Computed values

Formula & Case & Theory & Remark & Binding energy per atom against isolated adatoms (positive if bound) [eV] & Energy to detach one atom as an isolated adatom [eV] \\
\hline
Pt_3 on Si(111):CH$_3$, one CH$_3$ per outermost Si atom & most stable cluster geometry obtained, surface reaction not included & rev-vdW-DF2 & the same calculation in r2SCAN+rVV10 missed its lab check; may include a change of the surface itself; includes a reaction with the surface; rests on an intact structure that is metastable against reacting with the surface & -0.78 & 0.96 \\